Simulation summary

At the LAK on r2SCAN geometries level, an In atom (neighbours O at 2.14, 2.19, 2.19, 2.23, 2.32 and 2.33 Å; nearest metal Zn at 3.04 Å; 4.88 Å from the defect) at an O vacancy (charge +1; the missing O was bonded to 3 In; nearest metals In at 1.9 Å, In at 2.0 Å, In at 2.6 Å, Ga at 2.9 Å and In at 3.1 Å) in underdense amorphous InGaZnO₄ of density 5.53 g/cm³ (remark: not checked against measurements; a learned potential made the glass; the isotropic part lacks core polarization; this form is never the stable one in HSE06) shows an A_iso(¹¹⁵In) of 68.6 MHz, a weakest principal hyperfine coupling to the indium-115 nucleus of 67.0 MHz, an A_mid(¹¹⁵In) (hyperfine principal value of intermediate magnitude) of 67.2 MHz and a ¹¹⁵In HFCC (largest-magnitude principal component) of 71.6 MHz.